First-principles data

In$_{2}$Al$_{2}$N$_{3}$P (Pm, monoclinic) (on the lattice of Ga2Al2N3P) was studied in PBEsol, where its average nearest-neighbor distance ⟨d$_{NN}$⟩ equals 1.963 Å and its mean In-site bond distance (CN = 4) equals 2.141 Å.
SnGe$_{2}$ (C2/m, monoclinic) (+3% biaxial strain in the (001) plane, other dimensions held) was studied in PBEsol, where its average nearest-neighbor distance ⟨d$_{NN}$⟩ equals 2.570 Å, its shortest Sn–neighbor distance in the first coordination shell equals 2.677 Å and its longest Sn–X distance (X = first-shell neighbor) equals 2.883 Å.
TaOTe (Pmn2$_{1}$, orthorhombic) (on the lattice of TaOSe) was studied in PBEsol, where its average nearest-neighbor distance ⟨d$_{NN}$⟩ equals 2.242 Å and its mean Te-site bond distance (CN = 3) equals 2.787 Å.
An ultrathin sheet of ZrSnS$_{4}$ (-0.5% biaxial strain in its plane) was studied in PBEsol, where its average nearest-neighbor distance ⟨d$_{NN}$⟩ equals 2.542 Å, its thickness between the outermost atoms equals 2.946 Å, its shortest Zr–neighbor distance in the first coordination shell equals 2.540 Å and its longest Zr–X distance (X = first-shell neighbor) equals 2.601 Å.
Within PBE, Ba$_{2}$TiNbO$_{6}$ (P4/mmm, tetragonal) (on the lattice of Pb2TiNbO6) is found to have an average nearest-neighbor distance ⟨d$_{NN}$⟩ of 2.170 Å and a mean Ba-site bond distance (CN = 12) of 2.850 Å.
Ba$_{2}$ZnSeO$_{6}$ (Fm$\bar{3}$m, cubic) (on the lattice of Ba2ZnTeO6) was studied in PBE, where its average nearest-neighbor distance ⟨d$_{NN}$⟩ equals 2.136 Å and its mean Se-site bond distance (CN = 6) equals 1.896 Å.
Within PBEsol, TaW$_{3}$C$_{2}$ (P6$_{3}$/mmc, hexagonal) (-2.25% biaxial strain in the (10-10) plane, other dimensions held) is found to have an average nearest-neighbor distance ⟨d$_{NN}$⟩ of 2.208 Å, a shortest C–neighbor distance in the first coordination shell of 2.066 Å and a longest C–X distance (X = first-shell neighbor) of 2.157 Å.
Hf$_{2}$ZrTiSi$_{4}$ (Pm, monoclinic) (+0.75% shear strain between [010] and [001]) was studied in PBEsol, where its average nearest-neighbor distance ⟨d$_{NN}$⟩ equals 2.542 Å, its shortest Hf–neighbor distance in the first coordination shell equals 2.638 Å and its longest Hf–X distance (X = first-shell neighbor) equals 2.909 Å.
CuZn2ScSe4 (I-42m) (on the lattice of CuZn2AlSe4) was studied in PBE, where its average nearest-neighbor distance ⟨d$_{NN}$⟩ equals 2.430 Å and its mean Sc-site bond distance (CN = 4) equals 2.555 Å.
Within PBEsol, TaFe$_{2}$ (Fd$\bar{3}$m, cubic) (on the lattice of ZrFe2) is found to have an average nearest-neighbor distance ⟨d$_{NN}$⟩ of 2.587 Å and a mean Ta-site bond distance (CN = 16) of 2.900 Å.
La$_{2}$NiIn$_{5}$Ga$_{5}$ (I$\bar{4}$m2, tetragonal) (+1.6% biaxial strain in the (001) plane, other dimensions held) was studied in PBE, where its average nearest-neighbor distance ⟨d$_{NN}$⟩ equals 2.787 Å, its shortest Ni–neighbor distance in the first coordination shell equals 2.654 Å and its longest Ni–X distance (X = first-shell neighbor) equals 2.655 Å.
Ga$_{7}$P$_{5}$As$_{2}$ (R3m, rhombohedral) (+3% biaxial strain in the (10-10) plane, other dimensions held) was studied in PBE, where its average nearest-neighbor distance ⟨d$_{NN}$⟩ equals 2.435 Å, its shortest P–neighbor distance in the first coordination shell equals 2.427 Å and its longest P–X distance (X = first-shell neighbor) equals 2.458 Å.
An ultrathin sheet of Mo$_{2}$Se$_{2}$TeS (+1.5% biaxial strain in its plane) was studied in PBE, where its average nearest-neighbor distance ⟨d$_{NN}$⟩ equals 2.558 Å, its thickness between the outermost atoms equals 3.769 Å, its shortest Te–neighbor distance in the first coordination shell equals 2.796 Å and its longest Te–X distance (X = first-shell neighbor) equals 2.820 Å.
Within PBEsol, Zr$_{3}$N (R$\bar{3}$c, rhombohedral) (-2.25% biaxial strain in the (0001) plane, other dimensions held) is found to have an average nearest-neighbor distance ⟨d$_{NN}$⟩ of 2.219 Å, a shortest N–neighbor distance in the first coordination shell of 2.219 Å and a longest N–X distance (X = first-shell neighbor) of 2.219 Å.
Within PBEsol, C14 Laves phase NbFe2 (P63/mmc) (-4.5% biaxial strain in the (0001) plane, other dimensions held) is found to have an average nearest-neighbor distance ⟨d$_{NN}$⟩ of 2.378 Å, a shortest Fe–neighbor distance in the first coordination shell of 2.205 Å and a longest Fe–X distance (X = first-shell neighbor) of 2.350 Å.
ordered Sn$_{0.25}$Ge$_{0.75}$O$_{2}$ (Cmmm, orthorhombic) (-4.5% uniaxial strain along [001], other dimensions held) was studied in PBE, where its average nearest-neighbor distance ⟨d$_{NN}$⟩ equals 1.884 Å, its shortest Sn–neighbor distance in the first coordination shell equals 1.999 Å and its longest Sn–X distance (X = first-shell neighbor) equals 2.070 Å.
Sn$_{3}$As$_{2}$ (Pn$\bar{3}$m, cubic) (on the lattice of Zn3As2) was studied in PBEsol, where its average nearest-neighbor distance ⟨d$_{NN}$⟩ equals 2.528 Å and its mean Sn-site bond distance (CN = 4) equals 2.528 Å.
Within LDA, Hf5Si3 (P63/mcm) (on the lattice of Ti5Si3) is found to have an average nearest-neighbor distance ⟨d$_{NN}$⟩ of 2.534 Å and an average first-shell bond length around the Hf site of 2.604 Å.
Within PBE, BaSr$_{2}$Hf$_{3}$O$_{9}$ (Cmmm, orthorhombic) (on the lattice of BaSr2Ti3O9) is found to have an average nearest-neighbor distance ⟨d$_{NN}$⟩ of 2.136 Å and a mean Hf-site bond distance (CN = 6) of 1.987 Å.
t-platinum dibismuthide (-4.5% biaxial strain in the (0001) plane, other dimensions held) was studied in r2SCAN, where its average nearest-neighbor distance ⟨d$_{NN}$⟩ equals 2.771 Å, its shortest Bi–neighbor distance in the first coordination shell equals 2.746 Å and its longest Bi–X distance (X = first-shell neighbor) equals 2.816 Å.
ReW$_{2}$O$_{9}$ (P$\bar{3}$m1, trigonal) (-3% uniaxial strain along [11-20], other dimensions held) was studied in LDA, where its average nearest-neighbor distance ⟨d$_{NN}$⟩ equals 1.857 Å, its shortest Re–neighbor distance in the first coordination shell equals 1.845 Å and its longest Re–X distance (X = first-shell neighbor) equals 1.870 Å.
Within PBEsol, TiHf$_{2}$O$_{6}$ (C222, orthorhombic) (+1.2% shear strain between [100] and [010]) is found to have an average nearest-neighbor distance ⟨d$_{NN}$⟩ of 1.864 Å, a shortest O–neighbor distance in the first coordination shell of 1.805 Å and a longest O–X distance (X = first-shell neighbor) of 1.943 Å.
Within rev-vdW-DF2, AuAlS$_{2}$ (P4/mmm, tetragonal) (+1% biaxial strain in the (010) plane, other dimensions held) is found to have an average nearest-neighbor distance ⟨d$_{NN}$⟩ of 2.584 Å, a shortest Au–neighbor distance in the first coordination shell of 2.584 Å and a longest Au–X distance (X = first-shell neighbor) of 2.628 Å.
MnRh$_{3}$B$_{2}$C$_{2}$ (P$\bar{6}$m2, hexagonal) (+2.4% uniaxial strain along [0001], other dimensions held) was studied in LDA, where its average nearest-neighbor distance ⟨d$_{NN}$⟩ equals 1.975 Å, its shortest C–neighbor distance in the first coordination shell equals 1.546 Å and its longest C–X distance (X = first-shell neighbor) equals 1.546 Å.
Within PBEsol, HfZrTi$_{2}$O$_{8}$ (Pm, monoclinic) (+1.5% uniaxial strain along [010], other dimensions held) is found to have an average nearest-neighbor distance ⟨d$_{NN}$⟩ of 1.900 Å, a shortest Ti–neighbor distance in the first coordination shell of 1.795 Å and a longest Ti–X distance (X = first-shell neighbor) of 1.998 Å.
NiCoPtAl$_{3}$ (P4mm, tetragonal) (on the lattice of RhCoPtAl3) was studied in PBE, where its average nearest-neighbor distance ⟨d$_{NN}$⟩ equals 2.556 Å and its mean Ni-site bond distance (CN = 14) equals 2.737 Å.
Within PBEsol, NaNbSe$_{2}$ (P6$_{3}$/mmc, hexagonal) (+2.4% biaxial strain in the (0001) plane, other dimensions held) is found to have an average nearest-neighbor distance ⟨d$_{NN}$⟩ of 2.714 Å, a shortest Nb–neighbor distance in the first coordination shell of 2.632 Å and a longest Nb–X distance (X = first-shell neighbor) of 2.632 Å.
An ultrathin sheet of PbBi$_{2}$Te$_{4}$ was studied in PBE, where its average nearest-neighbor distance ⟨d$_{NN}$⟩ equals 3.160 Å, its thickness between the outermost atoms equals 11.41 Å, its lattice constant a equals 4.482 Å and its mean Pb-site bond distance (CN = 6) equals 3.258 Å.
Within PBE, ordered Hf$_{0.5}$Ti$_{0.5}$Se$_{2}$ (P$\bar{4}$m2, tetragonal) (on the lattice of HfTiS4) is found to have an average nearest-neighbor distance ⟨d$_{NN}$⟩ of 2.531 Å and a mean Se-site bond distance (CN = 2) of 2.531 Å.
Within PBEsol, Pd$_{2}$NiPtGe$_{4}$ (Pm, monoclinic) (-2.4% biaxial strain in the (001) plane, other dimensions held) is found to have an average nearest-neighbor distance ⟨d$_{NN}$⟩ of 2.407 Å, a shortest Pt–neighbor distance in the first coordination shell of 2.499 Å and a longest Pt–X distance (X = first-shell neighbor) of 2.898 Å.
SnGeSi$_{10}$ (Cm, monoclinic) (-3% biaxial strain in the (100) plane, other dimensions held) was studied in r2SCAN, where its average nearest-neighbor distance ⟨d$_{NN}$⟩ equals 2.321 Å, its shortest Sn–neighbor distance in the first coordination shell equals 2.495 Å and its longest Sn–X distance (X = first-shell neighbor) equals 2.512 Å.
Within PBEsol, zinc oxide (+1% uniaxial strain along [11-20], other dimensions held) is found to have an average nearest-neighbor distance ⟨d$_{NN}$⟩ of 1.980 Å, a shortest O–neighbor distance in the first coordination shell of 1.980 Å and a longest O–X distance (X = first-shell neighbor) of 1.987 Å.